{"formula": "free monolayer of h-BN", "case": "one impact of a neutral 5 eV F atom, incident along the normal, aimed at a point 0.1 Å from the highest B atom, on a line that passes 0.10 Å from B at the top and 1.38 Å from N at the top, slab at 0 K, depths below the host's highest atom, negative above it", "xc": "r²SCAN molecular dynamics", "remark": "one trajectory, not a mean", "projectile depth at 76.8 fs [Å]": -2.29}
{"formula": "clean β-Si3N4 (0001) surface after reconstruction", "case": "one impact of a neutral 25 eV Br atom, 0° off-normal, 0 K slab, initial line of flight 1.78 Å from N (z = 0.8 Å) and 0.46 Å from Si (z = 1.9 Å), depth z positive into the slab from the outermost host atom", "xc": "r²SCAN molecular dynamics", "remark": "one trajectory, not a mean", "projectile depth at 1.2 fs [Å]": -2.31, "projectile depth at 9.2 fs [Å]": -1.68, "projectile depth at 17.2 fs [Å]": -1.05, "projectile depth at 25.2 fs [Å]": -0.43, "projectile depth at 34.8 fs [Å]": 0.25, "projectile depth at 37.4 fs [Å]": 0.39}
{"formula": "α-cristobalite SiO2(101) with 4.9 single silanols per nm²", "case": "one impact of a neutral 25 eV Ar atom, incident along the normal, aimed at a point 0.1 Å from the highest Si atom, on a line that passes 0.87 Å from O at the top and 1.68 Å from H 0.1 Å above the top, slab at 0 K, depths below the host's highest atom, negative above it", "xc": "r²SCAN molecular dynamics", "remark": "one trajectory, not a mean", "projectile depth at 60.8 fs [Å]": 0.09, "projectile depth at 100.4 fs [Å]": -0.56, "projectile depth at 139.4 fs [Å]": -1.25, "projectile depth at 178.4 fs [Å]": -1.97, "projectile depth at 217 fs [Å]": -2.70}
{"formula": "HfO2(-111) (monoclinic, fluorinated, 18.3 F/nm²)", "case": "one impact of a neutral 50 eV Ar atom, incident 75° off normal, on a line 0.66 Å from F 1.8 Å above the top and 1.29 Å from F 1.0 Å above the top, slab at 0 K, depth measured down from the highest host atom, negative above it", "xc": "r²SCAN molecular dynamics", "remark": "one trajectory, not a mean", "projectile depth at 0.8 fs [Å]": -4.67, "projectile depth at 5 fs [Å]": -4.50, "projectile depth at 9.2 fs [Å]": -4.33, "projectile depth at 13.4 fs [Å]": -4.17, "projectile depth at 17.6 fs [Å]": -4.00, "projectile depth at 21.8 fs [Å]": -3.85}
{"formula": "Si(100)-(2×1), with one F on each dimer atom", "case": "one impact of a neutral 50 eV Ar atom, incident along the normal, aimed at a point 0.1 Å from the middle of the widest gap between the top atoms, on a line that passes 1.89 Å from Si 1.2 Å below the top and 0.15 Å from Si 2.5 Å below the top, slab at 0 K, depths below the host's highest atom, negative above it", "xc": "r²SCAN molecular dynamics", "remark": "the slab is thin for this impact; one trajectory, not a mean", "projectile depth at 503.9 fs [Å]": 3.18}
{"formula": "single-layer MoS2 nanosheet", "case": "one impact of a neutral 50 eV Ar atom, incident angle 75° (0° = normal), undeflected path 1.74 Å from one S and 1.81 Å from a second, both in the top layer, sample at 0 K, depths referenced to the topmost host atom, negative outward", "xc": "r²SCAN molecular dynamics", "remark": "one trajectory, not a mean", "projectile depth at 125.6 fs [Å]": -3.80}
{"formula": "bare Si0.5Ge0.5(100)-p(2×2) with asymmetric dimers", "case": "one impact of a neutral 50 eV Ar atom, incident at 55° from the normal, on a line that passes 0.66 Å from Si 3.0 Å below the top and 1.91 Å from Si 1.8 Å below the top, slab at 0 K, depths below the host's highest atom, negative above it", "xc": "r²SCAN molecular dynamics", "remark": "one trajectory, not a mean", "projectile depth at 26.1 fs [Å]": 0.07, "projectile depth at 30.3 fs [Å]": 0.41, "projectile depth at 48.3 fs [Å]": 1.65, "projectile depth at 66.1 fs [Å]": 1.82, "projectile depth at 116.9 fs [Å]": 0.78, "projectile depth at 176.5 fs [Å]": -1.61}
{"formula": "initially bare W(110), after adding 14.2 O per nm²", "case": "one impact of a neutral 15 eV Ar atom, incident along the normal, aimed at a point 0.1 Å from the highest atom, which is O, on a line that passes 0.11 Å from O 1.2 Å above the top and 1.60 Å from W at the top, slab at 0 K, depths below the host's highest atom, negative above it", "xc": "r²SCAN molecular dynamics", "remark": "one trajectory, not a mean", "projectile depth at 1.3 fs [Å]": -4.53, "projectile depth at 8.9 fs [Å]": -3.88, "projectile depth at 16.6 fs [Å]": -3.24, "projectile depth at 26.3 fs [Å]": -2.57, "projectile depth at 28.1 fs [Å]": -2.48, "projectile depth at 67.9 fs [Å]": -2.17}
{"formula": "single free layer of graphene", "case": "one impact of a neutral 5 eV Cl atom, incident along the normal, aimed at a point 0.1 Å from the highest C atom, on a line that passes 0.10 Å from C at the top and 1.36 Å from C at the top, slab at 0 K, depths below the host's highest atom, negative above it", "xc": "r²SCAN molecular dynamics", "remark": "one trajectory, not a mean", "projectile depth at 104.2 fs [Å]": -2.69}
{"formula": "Mo(110)(2×1)-O at half-monolayer coverage, threefold-hollow sites", "case": "one impact of a neutral 25 eV Kr atom, incidence along the normal, b = 1.77 Å to O at height 1.1 Å above the top and b = 1.78 Å to O at height 1.1 Å above the top, aimed 0.1 Å from the highest Mo atom, slab at 0 K, depths referenced to the host's highest atom, positive below, negative above", "xc": "r²SCAN molecular dynamics", "remark": "one trajectory, not a mean", "projectile depth at 1.3 fs [Å]": -4.32, "projectile depth at 9.8 fs [Å]": -3.67, "projectile depth at 18.4 fs [Å]": -3.02, "projectile depth at 27.3 fs [Å]": -2.37, "projectile depth at 37.4 fs [Å]": -1.75, "projectile depth at 40 fs [Å]": -1.64}
{"formula": "bare a-InGaZnO4", "case": "one impact of a neutral 25 eV Ar atom, normal incidence, aimed at a point 0.1 Å from the middle of the widest gap between the top atoms, trajectory passing 1.13 Å from O 1.8 Å below the top and 1.83 Å from Zn 2.4 Å below the top, slab at 0 K, depth measured down from the host's highest atom, negative above it", "xc": "r²SCAN molecular dynamics", "remark": "one trajectory, not a mean; a learned potential made the glass", "projectile depth at 1.2 fs [Å]": -1.32, "projectile depth at 7.1 fs [Å]": -0.67, "projectile depth at 13.1 fs [Å]": -0.02, "projectile depth at 19.4 fs [Å]": 0.62, "projectile depth at 26.6 fs [Å]": 1.24, "projectile depth at 34.2 fs [Å]": 1.78}